vapor-phase conversion of TaI5 to Ta(CH3CH(CH3)O)I4 by protonolysis with CH3CH(CH3)OH (byproduct HI) / transition-state theory with Eckart tunneling on ωB97M-V//ωB97X-D3(BJ) (remark: this method missed its lab check on rates; overstated, as the saddle lies below the reactants) / log10 of the rate constant in cm³ molecule⁻¹ s⁻¹ (100 °C, high-pressure limit) -13.4 / log10 of the rate constant in cm³ molecule⁻¹ s⁻¹ (200 °C, high-pressure limit) -13.9 / log10 of the rate constant in cm³ molecule⁻¹ s⁻¹ (300 °C, high-pressure limit) -14.1 / log10 of the rate constant in cm³ molecule⁻¹ s⁻¹ (400 °C, high-pressure limit) -14.3
amorphous indium-zinc oxide (5:1 In:Zn), O atom (of those within 4 Å) whose 1s level changes most at an O vacancy (charge 0) / r2SCAN with half a core hole (remark: such values missed their lab check; a learned potential made the glass; most sites may ionize in a larger cell; some sites aren't minima in HSE06; some sites include a lasting rearrangement of the glass) / shift of the onset of the O K-edge absorption (relative to the same atom without the defect, highest of 21 sites) -0.07 eV / scatter (1σ) of the shift of the onset of the O K-edge absorption (over 21 sites) 0.19 eV / shift of the onset of the O K-edge absorption (relative to the same atom without the defect, mean over the 3 sites where it's bonded to 2 In and 2 Zn) -0.22 eV / shift of the onset of the O K-edge absorption (relative to the same atom without the defect, mean over the 4 sites where it's bonded to 3 In) -0.36 eV / shift of the onset of the O K-edge absorption (relative to the same atom without the defect, mean over the 8 sites where it's bonded to 3 In and 1 Zn) -0.29 eV / shift of the onset of the O K-edge absorption (relative to the same atom without the defect, mean over the 4 sites where it's bonded to 4 In) -0.47 eV
quartz-type GeO2, Pd substituting for Ge (Pd_{Ge}) / DD-RSH-CAM / zero phonon line (hole capture at charge -1) 4.24 eV / relaxation energy (hole capture at charge -1) 1.11 eV / mean phonon energy (hole capture at charge -1) 69 meV / classical barrier to nonradiative capture (hole capture at charge -1) 2.22 eV / emission peak if radiative (hole capture at charge -1) 3.13 eV / emission width at 300 K (hole capture at charge -1) 0.70 eV
Si- and Ce-codoped o-Hf0.5Zr0.5O2 (Pca2₁), Si at 6.25% and Ce at 6.25% of the cation sublattice, cell and ions relaxed to zero stress, single Hf14Zr14Si2Ce2O64 SQS cell, single-domain state, 1 along the long axis, 3 along P measured from the fluorite phase / r2SCAN+rVV10 (remark: not checked against measurements) / piezoelectric constant e33 -2.20 C/m² / piezoelectric constant e31 -1.69 C/m² / piezoelectric constant e32 -2.16 C/m² / piezoelectric constant e15 -0.22 C/m² / piezoelectric constant e24 0.80 C/m²